Relaxed structures from a DFT study of P on Si's site next to Sc on Si's site in SiC (P63mc); 4H polytype, on the quasi-cubic site of Si and the quasi-cubic site of Si

They can include metastable forms, forms that only their symmetry keeps from distorting, and reference structures, such as a clean host or a free molecule. Many lattices were held, and may come from another functional. Learned potentials proposed many of the starting structures, and made any amorphous part.

A supercell with the defect (80 C, 1 P, 1 Sc and 78 Si atoms, charge +1, net moment 1 μB), relaxed in HSE06:
160
Lattice="-6.1558 10.6622 0 7.6948 -2.6655 -10.0772 -12.3116 -5.3311 0" pbc="T T T"
Si -0.014 -5.327 -10.068
Si -4.617 -2.68 -10.075
Si -1.524 -2.667 -10.068
Si 1.55 -2.653 -10.071
Si 7.676 -2.661 -10.075
Si 4.612 -2.631 -10.067
Si -6.22 -0.066 -10.058
Si -3.024 -0.054 -10.052
Si 3.075 0.003 -10.074
Si 4.602 2.644 -10.072
Si -1.493 2.698 -10.068
Si 1.559 2.665 -10.074
Si 0.009 5.326 -10.072
C -3.071 5.337 -8.26
C -6.154 -5.329 -8.187
C -3.076 -5.33 -8.187
C -7.694 -2.669 -8.183
C -4.616 -2.666 -8.186
C -1.535 -2.662 -8.184
C 1.537 -2.663 -8.19
C 4.618 -2.655 -8.183
C -9.235 0.001 -8.191
C -6.161 -0.003 -8.185
C -3.072 -0.001 -8.18
C 0 0.003 -8.188
C 3.079 0.002 -8.183
C -10.776 2.668 -8.185
C -7.698 2.666 -8.189
C -1.534 2.667 -8.185
C 1.544 2.666 -8.185
C -6.154 5.335 -8.187
C 0.003 5.334 -8.19
C -4.616 2.656 -8.076
Si -4.617 -6.216 -7.556
Si -6.156 -3.558 -7.553
Si -3.075 -3.554 -7.559
Si -0.002 -3.554 -7.553
Si -7.701 -0.891 -7.553
Si -4.618 -0.889 -7.558
Si 1.538 -0.884 -7.557
Si 4.62 -0.879 -7.55
Si -9.234 1.778 -7.562
Si 0.005 1.779 -7.553
Si 3.078 1.777 -7.551
Si -7.695 4.44 -7.558
Si -4.627 4.423 -7.565
Si -1.526 4.438 -7.566
Si 1.542 4.441 -7.557
Si -3.08 7.123 -7.571
Si 0.001 7.111 -7.559
Si -1.534 -0.89 -7.547
Si -6.156 1.782 -7.541
Si -3.082 1.782 -7.539
C -7.692 -6.217 -5.651
C -9.233 -3.554 -5.658
C -6.155 -3.559 -5.651
C -3.077 -3.553 -5.664
C -10.774 -0.889 -5.663
C -7.696 -0.889 -5.664
C -4.618 -0.882 -5.666
C -1.539 -0.889 -5.656
C 1.535 -0.891 -5.666
C -12.314 1.776 -5.668
C -9.231 1.773 -5.67
C 0.003 1.778 -5.66
C -10.774 4.445 -5.655
C -7.692 4.441 -5.663
C -1.547 4.446 -5.674
C -4.611 4.457 -5.667
C -6.161 7.11 -5.66
C -3.085 7.1 -5.682
C -6.168 1.769 -5.646
C -3.065 1.769 -5.645
Si -4.614 -2.658 -5.056
Si -10.765 2.66 -5.061
Si -4.616 2.666 -5.054
Si -1.547 7.99 -5.063
Si -6.152 -5.332 -5.018
Si -10.77 -2.665 -5.037
Si -7.694 -2.661 -5.043
Si -1.541 -2.664 -5.037
Si -9.233 0 -5.044
Si -6.159 0 -5.035
Si -3.075 0.001 -5.034
Si 0 0.002 -5.038
Si 3.071 -0.001 -5.044
Si -7.696 2.664 -5.036
Si -1.536 2.665 -5.037
Si -9.227 5.332 -5.045
Si -6.152 5.334 -5.041
Si -3.081 5.331 -5.041
Si -0.001 5.331 -5.047
Si -4.622 7.996 -5.045
C -9.247 -5.338 -3.162
C -7.688 -2.655 -3.157
C -4.613 -2.65 -3.172
C -12.312 -0.003 -3.154
C -9.229 -0.003 -3.155
C -0.004 0.001 -3.15
C -13.872 2.647 -3.178
C -10.754 2.649 -3.176
C -4.618 2.666 -3.156
C -9.223 5.331 -3.154
C -6.152 5.33 -3.151
C -3.08 5.326 -3.154
C -4.621 7.994 -3.153
C -10.768 -2.666 -3.146
C -6.155 -0.004 -3.14
C -3.079 0.001 -3.141
C -7.696 2.666 -3.145
C -1.536 2.669 -3.148
C -12.306 5.326 -3.072
C -7.7 7.998 -3.14
Si -12.313 3.486 -2.592
Si -10.78 -4.443 -2.518
Si -7.743 -4.42 -2.523
Si -12.308 -1.779 -2.519
Si -9.23 -1.773 -2.52
Si -6.145 -1.78 -2.534
Si -3.081 -1.77 -2.528
Si -13.856 0.873 -2.53
Si -10.766 0.876 -2.533
Si -7.694 0.888 -2.522
Si -4.617 0.895 -2.522
Si -1.539 0.892 -2.522
Si -15.396 3.553 -2.53
Si -9.231 3.557 -2.529
Si -6.152 3.555 -2.523
Si -3.079 3.551 -2.523
Si -7.682 6.219 -2.518
Si -4.614 6.217 -2.522
Si -10.723 6.262 -2.53
Si -6.157 8.889 -2.523
C -12.312 3.181 -0.738
C -14.028 6.323 -0.684
C -10.59 6.402 -0.663
C -10.811 -4.444 -0.623
C -12.308 -1.781 -0.623
C -9.229 -1.752 -0.624
C -6.091 -1.805 -0.605
C -13.863 0.846 -0.631
C -10.761 0.856 -0.632
C -7.687 0.886 -0.624
C -4.619 0.897 -0.623
C -1.549 0.89 -0.624
C -3.08 3.545 -0.625
C -15.394 3.557 -0.63
C -9.243 3.575 -0.627
C -6.153 3.558 -0.624
C -7.653 6.223 -0.621
C -4.606 6.22 -0.624
C -9.266 8.905 -0.596
C -6.167 8.892 -0.626
Sc -12.316 5.249 -0.145
Si -10.77 -2.667 -0.001
Si -7.688 2.672 0.001
Si -1.54 2.666 0
Si -15.431 5.345 0
P -10.734 8.022 -0.011
Si -4.628 7.995 -0.002
